r2SCAN run on CdO8Sn3Zn (space group Cm, no. 8) finished: mean Cd–neighbor distance (5 nearest neighbors) = 2.268 Å, mean Zn–neighbor distance (5 nearest neighbors) = 2.126 Å